At the ωB97X-D3(BJ) level, the gas-phase ligand exchange ZrH3Cl + SiH4 → ZrH4 + SiH3Cl shows a Zr-Cl distance (reacting bond in the first reactant) of 2.31 Å, a Zr-Cl Mayer bond order (reacting bond in the first reactant) of 1.12, a Hirshfeld charge on the Zr in the first reactant of 0.70 e, a Si-H distance (reacting bond in the second reactant) of 1.48 Å, a Si-H Mayer bond order (reacting bond in the second reactant) of 0.96 and a Hirshfeld charge on the Si in the second reactant of 0.29 e.